The band of the symmetric Si-H stretch of SiH3 bonded to Si (one mode per cell) at the reacting site after the step Si2H6(g) → Si2H5* + H* (at the two atoms of one dimer (bare Si and bare Si)) on otherwise H-passivated Si(001)-(2×1) surface (cell covering 2.4 square nanometres) was studied in rev-vdW-DF2 (remark: not checked against measurements; the product may have lower forms), where its IR intensity per cell with the field normal to the surface equals 0.3 km/mol.

Within PBEsol, the band of the Si-O stretch of O bonded to Hf and Si (mixed with the Si-O stretch of OH bonded to Si; motion of the slab's own bonds; the higher in wavenumber of 2 such; one mode per cell) at the reacting site after the step O-H* + O-Hf(C5H5)(NMe2)2* → (O)2Hf(C5H5)(NMe2)* + HNMe2 (earlier: HfCp(NMe2)3 binds at O-H and loses NMe2 as HNMe2) on amorphous SiO2 with 4.1 OH per nm² (1.5 nm² cell) (remark: not checked against measurements; one small patch, and a learned potential made the glass; the product may have lower forms) is found to have an IR intensity per cell with the field normal to the surface of 410 km/mol.